Calculated properties

the aqueous cleavage of the Si-C bond of Si(OH)3-CH3 (a cluster model of a low-k organosilicate) by acid hydrolysis with H3O⁺, 4 further explicit waters, etchant at 1 mol/L, dissociative path
functional: r2SCAN-D4/SMD//B3LYP-D4
remark: this method missed its lab check; a structure keeps a stray imaginary mode; probably too high, as the hydronium must stay beside the bond
Gibbs energy barrier at 25 °C (largest rise from the reactants or any minimum reached first): 151.4 kJ/mol
log10 of the Eyring rate per bond in s⁻¹ (25 °C, 1 mol/L of etchant): -13.7

adsorbed AlCl4 on the Al-terminated ZrAl3(110) slab in the D0₂₃ structure
functional: rev-vdW-DF2
remark: this method missed its lab check
formation energy (against Al(s), HCl(g) and H2(g)): -6.63 eV

beta-Ga2O3, Fe–Cl defect pair (Fe_Ga–Cl_O), charge +1, spin 5/2, on the O site with 3 Ga at a mean 1.91 Å and the Ga site with 6 O at a mean 2.00 Å, about C1 symmetry, nucleus: Fe with 5 O at 1.93 to 2.13 Å and 1 Cl at 2.40 Å, part of the defect and with the most spin
functional: HSE06
net spin on the atom (in its Voronoi cell): 4.276 electrons
net s spin on the atom (in its PAW sphere): 0.013 electrons
net p spin on the atom (in its PAW sphere): 0.024 electrons
net d spin on the atom (in its PAW sphere): 4.197 electrons

Ge–O bond cleavage in GeH(SiH3)2-OH (a cluster model of SiGe) by H2O2 in aqueous solution with the reagent's O–O bond left intact, direct mechanism with no adduct intermediate, 3 additional explicit waters, etchant concentration 1 mol/L
functional: ωB97M-V/SMD//B3LYP-D4
remark: this method missed its lab check
electronic energy of the reactant complex relative to the separated reactants: -32.1 kJ/mol
electronic energy of the transition state relative to the separated reactants (Ge-O forms, Ge-O breaks and 4 H transfers): 40.1 kJ/mol
electronic energy of the product complex relative to the separated reactants: -33.4 kJ/mol

hydroxyl-covered monoclinic HfO2(-111) with OH densities of 2.3 nm⁻² (terminal) and 2.3 nm⁻² (bridging), C atom (in C2H7HfNO; bonded to 3 H and N; one of 2 alike) of the adsorbed product of the step (O)2Hf(NMe2)2* + H2O → (O)2Hf(NMe2)(OH)* + HNMe2 (earlier: Hf(NMe2)4 binds at O-H and loses NMe2 as HNMe2, then the grafted group loses NMe2 as HNMe2 to another O-H), at a coverage of 0.76/nm²
functional: r2SCAN ΔSCF on r2SCAN+rVV10 geometries
remark: not checked against measurements; the product may have lower forms
core-level C 1s binding-energy shift (relative to C bonded to 3 H and N in gaseous Hf(NMe2)4, a mean over 8 such atoms): -0.40 eV
initial-state part of the C 1s shift (relative to C bonded to 3 H and N in gaseous Hf(NMe2)4, a mean over 8 such atoms): 0.58 eV
final-state (screening) part of the C 1s shift (relative to C bonded to 3 H and N in gaseous Hf(NMe2)4, a mean over 8 such atoms): -0.98 eV

cubic AlSb, La dopant on an Al site (La_Al), 1×10²⁰ cm⁻³ neutral defects, lanthanum relaxed off-site into a vacancy–interstitial-like configuration, at 300 K in the relaxation time approximation
functional: PBEsol (partly with r2SCAN force constants) + T-matrix and Boltzmann transport
remark: the same calculation in r2SCAN missed its lab check
phonon frequency (below which 50% of the heat is carried): 0.79 THz
phonon mean free path (below which 50% of the heat is carried): 520 nm

amorphous InGaZnO_x (In/Ga/Zn molar ratio 2/1/3), O atom (bonded to 2 In and 2 Zn; 2.78 Å from the defect) at an O vacancy holding one H (charge +1; as H on metal; the missing O was bonded to 2 In and 1 Ga; nearest metals In at 2.1 Å, In at 2.3 Å, Ga at 2.7 Å, Zn at 3.0 Å and Ga at 3.2 Å)
functional: HSE06 on r2SCAN geometries
remark: such values missed their lab check; a learned potential made the glass; includes a lasting rearrangement of the glass
quadrupole coupling C_Q of ¹⁷O: 3.51 MHz

Ru(0001) slab with an ordered (2×2) overlayer of O adatoms in threefold hcp positions (¼ monolayer), C atom (in C2H6N; bonded to 3 H and N; C-N 1.46 Å) of the adsorbed product of the step Ti(NMe2)4 → Ti(NMe2)3* + NMe2*, at a coverage of 0.99/nm²
functional: RPBE ΔSCF on r2SCAN+rVV10 geometries
remark: not checked against measurements; the product may have lower forms
core-level C 1s binding-energy shift (relative to C bonded to 3 H and N in gaseous Ti(NMe2)4, a mean over 8 such atoms, after adding the adsorbate-free surface's work function): -0.26 eV

elementary step Rh(CO)2* + * → Rh(CO)* + CO* on Rh(111)
functional: harmonic transition-state theory on optB88-vdW//rev-vdW-DF2
remark: the same calculation in rev-vdW-DF2 missed its lab check on barriers; a ligand is bound by another atom than usual
log10 of the forward rate constant in s⁻¹ (200 °C): 10.6
log10 of the forward rate constant in s⁻¹ (300 °C): 11.0
log10 of the forward rate constant in s⁻¹ (400 °C): 11.4

zinc-blende BP (F-43m), Gd on B's site
functional: r2SCAN with HSE06 band edges
remark: not converged with the cell's size; 4f levels left out
transition level above valence band (+1/0): 0.50 eV
transition level below conduction band (+1/0): 1.46 eV

cyclo[C(CHO)CHCHCHCH]* on Ir(100)
functional: optB88-vdW//rev-vdW-DF2
remark: the same calculation in rev-vdW-DF2 missed its lab check
formation energy (against H2O(g), CH4(g) and H2(g)): 4.73 eV

β-Si3N4(0001) with surface densities of 6.0 nm⁻² for OH and 6.0 nm⁻² for NH, band of the antisymmetric Si-N stretch of NH bonded to two Si (mixed with the bend of OH bonded to Si; one mode per cell) at the reacting site after the step O-H* + HfCl4 → O-HfCl3* + HCl, cell area 1.5 nm²
functional: PBEsol
remark: not checked against measurements; the product may have lower forms; rough, from few k-points
infrared intensity (per cell, summed over both in-plane directions): 330 km/mol

cassiterite (SnO2), Co dopant on a Sn site (Co_Sn), charge state 0, 1 unpaired electron, defect density 1e20 cm⁻³, isotropic average
functional: PBEsol (partly with r2SCAN force constants) + T-matrix and Boltzmann transport
remark: the same calculation in r2SCAN missed its lab check; leaves out scattering by the defect's spin or reorientation; sensitive to a small gap between the defect's levels
reduction of the lattice thermal conductivity at 300 K: 17 %
added thermal resistivity at 300 K: 5.5 m K/kW

a shorted capacitor of tetragonal (P4mm) PbZr0.5Ti0.5O3 (001) between Ni-ended NiAl(001) electrodes, 16 cation planes thick, ending in (Zr,Ti)O2 below and PbO above, ordered alloy, CsCl-type NiAl strained to fit the film, abrupt single-domain model, polarized away from the top interface, planes counted from the interface that the polarization points away from
functional: r2SCAN+rVV10
remark: not checked against measurements
density of states at the Fermi level in cation plane 1: 0.053 per eV per cation
density of states at the Fermi level in cation plane 2: 0.0096 per eV per cation
density of states at the Fermi level in cation plane 3: 0.0013 per eV per cation
density of states at the Fermi level in cation plane 4: 0.00035 per eV per cation
density of states at the Fermi level in cation plane 5: 4.3e-05 per eV per cation
density of states at the Fermi level in cation plane 6: 1.7e-05 per eV per cation

interstitial O at the coincidence interface of tetragonal MoSi2(110) with N-terminated TiN(111), A = 0.71 nm² per solute, coincidence lattice of 4:9 surface meshes, azimuthal rotation 0.1°, TiN strained by 0.9% and 0.6%
functional: RPBE
remark: the same calculation in r2SCAN missed its lab check; an idealized interface, with no sites tried inside the TiN; the fracture surfaces are metastable
Rice-Wang change in the work of separation per solute atom (negative if embrittling) (solute on the MoSi2 fracture surface): -2.37 eV

alpha-GaN, W dopant on a Ga site (W_Ga), charge +1, spin 1, about C3v symmetry, nucleus: Ga with 4 N at 1.93 to 1.99 Å, 3.16 Å from the atom with the most spin, mean of 3 alike
functional: HSE06
quadrupole coupling eQVzz/h of ⁶⁹Ga: 16.4 MHz
field-gradient asymmetry η: 0.56
net spin on the atom (in its Voronoi cell): 0.014 electrons
net s spin on the atom (in its PAW sphere): 0.007 electrons
net p spin on the atom (in its PAW sphere): 0.007 electrons
net d spin on the atom (in its PAW sphere): 0.002 electrons

hydroxylated (001) face of anatase-phase TiO2 bearing 4.7 terminal OH groups per square nanometer, surface O atom (bonded to H and 2 Ti; 1.3 Å below the adsorbate-free surface's top heavy atom) beside intact adsorbed Si(nPr)Cl3, at a coverage of 0.78/nm²
functional: PBEsol ΔSCF on r2SCAN+rVV10 geometries
remark: its lab check passed, but had no case like this; the real surface's full reconstruction is left out
core-level O 1s binding energy (from the vacuum level of the adsorbate-free surface, calibrated to one measured line): 536.85 eV
core-level O 1s binding-energy shift (relative to the substrate's own line): 1.17 eV

Si(110):H (1 H per top Si), etch step F2(g) → F (on a further H) + F (on the site's own Si), with the surface's Si-Si (the named bond) and Si-H parted, which frees HF, with the surface's Si-Si formed (the first reaction of F2 near the Si-Si back bond of (*Si)(*SiH)2SiF), 1.25 nm² surface cell
functional: HSE06-D3(BJ)//r2SCAN+rVV10
remark: not checked against measurements
reaction energy (from the separated reactants to the product): -5.93 eV

Si vacancy near the interface of pseudomorphic Si on Si0.75Ge0.25(001), in the Si0.75Ge0.25, 7.6 Å away from interface 1, site bonded to 1 germanium and 3 silicon atoms
functional: HSE06
remark: one site in one model; this method missed its lab check
isotropic Si-29 hyperfine coupling of the atom with the most spin (charge state -1): -136.7 MHz

amorphous InGaZnO_x (In/Ga/Zn molar ratio 1/2/1), O atom (neighbours Ga at 1.85 Å (which has 4 O), Ga at 1.86 Å (4 O), Zn at 2.03 Å (4 O); 3.43 Å from the defect) at an O vacancy (charge 0; the missing O was bonded to 1 In, 1 Ga and 1 Zn; nearest metals In at 1.3 Å, Ga at 1.7 Å, Zn at 3.2 Å, In at 3.4 Å and Zn at 3.5 Å)
functional: LAK with a full core hole on r2SCAN geometries
remark: such values missed their lab check; a learned potential made the glass; includes a lasting rearrangement of the glass
shift of the onset of the O K-edge absorption (relative to the same atom without the defect): -0.01 eV
shift of the centroid of the O K-edge absorption (relative to the same atom without the defect): 0.09 eV

near-interfacial V_O in an amorphous La2O3/HfO2 bilayer, both layers amorphous, distance to interface 2 = 1.5 Å, in a-La2O3, nearest neighbors 1 × Hf, 2 × La
functional: HSE06
remark: one site in one model; the glass itself may hold the carrier; this method missed its lab check; includes rebonding
vertical level above valence band of amorphous La2O3 (charge +1 to 0): 4.88 eV
relaxation energy after the vertical transition (charge +1 to 0): 0.89 eV
vertical level above valence band of amorphous La2O3 (charge 0 to +1): 2.97 eV
relaxation energy after the vertical transition (charge 0 to +1): 1.02 eV
mass-weighted displacement ΔQ between the charge states (+1/0): 12.3 amu^½ Å

α-cristobalite SiO2(101) with 4.9 single silanols per nm², C atom (in C4H12NO3Si; bonded to 3 H and O) of the adsorbed product of the step O-SiMe2(NMe2)* + O3 → O-SiMe(NMe2)(OOOMe)* (earlier: SiMe2(NMe2)2 binds at O-H and loses NMe2 as HNMe2), coverage 0.61 per nm²
functional: PBEsol ΔSCF on r2SCAN+rVV10 geometries
remark: not checked against measurements; the product may have lower forms
core-level C 1s binding-energy shift (relative to C bonded to 3 H and Si in gaseous SiMe2(NMe2)2): 1.85 eV

TiAl3 (I4/mmm), Rh dopant on an Al site (Rh_Al), most favorable crystallographically distinct site
functional: r2SCAN
remark: not checked against measurements
solution energy (against bulk Rh and bulk Al): -0.24 eV

a shorted capacitor of polar (Pca21) Hf0.5Zr0.5O2 (001) between N-ended TiN(111) electrodes, 8 cation planes thick, ordered alloy, rock-salt TiN strained to fit the film, abrupt single-domain model, polarization counted from cubic fluorite
functional: PBEsol with a finer k-mesh on r2SCAN+rVV10 geometries
remark: the same calculation in r2SCAN+rVV10 missed its lab check; an electrode reconstructed; includes any change in the interface's bonding
change in the electron barrier on polarization switching (pointing away from the electrode minus toward it): -1.45 eV

the aqueous cleavage of the Ge-O bond of GeF3-OSi(OH)3 (a cluster model of a silicate of Ge) by F⁻, 3 further explicit waters, etchant at 1 mol/L, associative path
functional: PBE0-D3(BJ)/SMD//B3LYP-D4
remark: this method missed its lab check; no saddle was found, so a constrained structure stands in for it; in ωB97M-V/SMD it lies below a neighboring minimum, so is no barrier from that side
Gibbs energy of the first transition state relative to the separated reactants (Ge-F forms, 25 °C): 5.1 kJ/mol

non-crystalline In2O3, O atom (bonded to 4 In; 2.78 Å from the defect) at interstitial H (charge +1; as a hydroxyl; nearest metals In at 2.4 Å, In at 2.7 Å, In at 2.7 Å, In at 2.8 Å and In at 2.8 Å)
functional: r2SCAN
remark: such values missed their lab check; a learned potential made the glass
quadrupole coupling C_Q of ¹⁷O: 3.50 MHz
field-gradient asymmetry η: 0.32

gas-phase reaction CuCp(PH3) → CuCp + PH3
functional: a collision-limit estimate on ωB97M-V//PBE0-D3(BJ)
remark: not checked against measurements
log10 of an upper bound on the high-pressure rate constant in s⁻¹ (200 °C): -0.5
log10 of an upper bound on the high-pressure rate constant in s⁻¹ (300 °C): 2.6
log10 of an upper bound on the high-pressure rate constant in s⁻¹ (400 °C): 4.8

(1-100) GaN capped with SiO2, O atom (bonded to 1 Si at 1.58 Å and 1 Ga at 1.79 Å with an angle of 124°; 4.6 Å from the defect's centre; 0.6 Å into the amorphous SiO2 from the interface) at an O vacancy (charge 0; 1.4 Å into the amorphous SiO2 from the interface) in a stack
functional: HSE06 ΔSCF
remark: atoms' shifts narrowly missed their lab check; one small model of the interface
core-level O 1s binding-energy shift (relative to the mean line inside the amorphous SiO2 without the defect): -1.79 eV

rutile GeO2 (P42/mnm), Ru on Ge's site, charge +1, spin 3/2, about D2h symmetry, nucleus: Ru with 6 O at 1.91 to 1.94 Å, part of the defect and with the most spin
functional: DD-PBE0 on HSE06 geometries
net spin on the atom (in its Voronoi cell): 2.102 electrons

anion-doped polar o-Hf0.5Zr0.5O2 with 3.12% of the anion sites occupied by N and 1.56% of the O sites vacant as charge compensation, (111) film, 0% biaxial strain, Hf16Zr16O61N2 SQS cell, homogeneous polarization switching via the tetragonal phase
functional: r2SCAN+rVV10
volume per cation site (at the transition state): 33.58 Å³
computed band gap (at the transition state): 3.8 eV

HfZrO4 (Pc), N–La defect pair (N_O–La_Hf), polar orthorhombic phase, Hf and Zr in alternate (001) planes, charge +1, spin 1/2, on the O site with 2 Hf and 2 Zr at a mean 2.19 Å, about C1 symmetry, nucleus: O with 1 N at 1.36 Å, 1 Hf at 2.27 Å and 2 Zr at 2.35 to 2.38 Å, 1.36 Å from the atom with the most spin
functional: HSE06
remark: this charge is never the stable one
principal ¹⁷O hyperfine value (smallest in size): 13.1 MHz
principal ¹⁷O hyperfine value (middle in size): 16.6 MHz
principal ¹⁷O hyperfine value (largest in size): -104 MHz
core-polarization part of the isotropic ¹⁷O hyperfine coupling: 32.2 MHz

interstitial O near the interface of a-SiO2 on a-InGaZnO4 (interface model 2), host a-SiO2, depth from interface 2: 0.4 Å, bonded neighbors: 2 O at q = +2, 1 Si and 2 Zn at q = -2
functional: HSE06
remark: one site in one model; includes a wider rearrangement of the stack; the defect moves or rebonds away from this site; not converged with the cell's size; this method missed its lab check; includes rebonding
vertical level above valence band of amorphous InGaZnO4 (charge -1 to -2): 3.55 eV
relaxation energy after the vertical transition (charge -1 to -2): 1.80 eV
vertical level above valence band of amorphous InGaZnO4 (charge -2 to -1): 0.50 eV
relaxation energy after the vertical transition (charge -2 to -1): 1.24 eV
mass-weighted displacement ΔQ between the charge states (-1/-2): 6.8 amu^½ Å